Computed values

Formula, Case, Method, Remark, Core-level Hf 4f7/2 binding-energy shift (relative to the substrate's own line) [eV]
bare m-HfO2(001) surface, "surface Hf atom (bonded to 4 O, and to O of the adsorbate; 0.7 Å below the adsorbate-free surface's top heavy atom) beside intact adsorbed AlMe2(OiPr), coverage = 0.95/nm2", HSE06 ΔSCF on r2SCAN+rVV10 geometries, "its lab check passed, but had no case like this; the surface is metastable, as it has a lower form; at best metastable, as a reacted form is lower; a bond of the surface opens; less sure for a transition metal in a compound", 0.03